Computed values

At the LAK on r²SCAN geometries level, an O atom (bonded to 2 In and 2 Zn at 1.95 to 2.40 Å) in amorphous phase of In-Ga-Zn-O with 5:1:6 cation stoichiometry (defect-free, quenched sample 1) (remark: such values missed their lab check; a learned potential made the glass) shows a quadrupole coupling C_Q of ¹⁷O of 3.92 MHz.
According to r²SCAN, an O atom (bonded to 1 Ga and 3 Zn; 3.39 Å from the defect) at interstitial H (charge -1; as H on metal; nearest metals Zn at 1.7 Å, In at 1.9 Å, Zn at 2.7 Å, In at 2.9 Å and Ga at 3.3 Å) in amorphous-phase InGaZnO4 (remark: such values missed their lab check; a learned potential made the glass; usually not the lowest form at this charge; includes a lasting rearrangement of the glass) has a quadrupole coupling C_Q of ¹⁷O of -2.63 MHz and a field-gradient asymmetry η of 0.46.
According to HSE06 on r²SCAN geometries, an O atom (bonded to 3 In and 1 Zn; 2.61 Å from the defect) at an O vacancy (charge +2; the missing O was bonded to 2 In and 2 Zn; nearest metals Zn at 2.3 Å, In at 2.5 Å, In at 2.7 Å, Zn at 3.1 Å and Zn at 3.2 Å) in amorphous InZnO_x (In/Zn = 1/1) (remark: such values missed their lab check; a learned potential made the glass) has a quadrupole coupling C_Q of ¹⁷O of 2.37 MHz.
At the HSE06 on r²SCAN geometries level, an O atom (bonded to 2 In and 2 Zn; 3.45 Å from the defect) at interstitial H (charge -1; as a hydroxyl; nearest metals In at 2.5 Å, In at 2.6 Å, In at 2.7 Å, Zn at 2.8 Å and In at 2.8 Å) in amorphous In-Ga-Zn oxide (In:Ga:Zn = 3:1:1) (remark: such values missed their lab check; a learned potential made the glass; metals trap two of the electrons, and in HSE06 such forms are almost never as stable as charge +1; includes a lasting rearrangement of the glass) shows a quadrupole coupling C_Q of ¹⁷O of 3.04 MHz.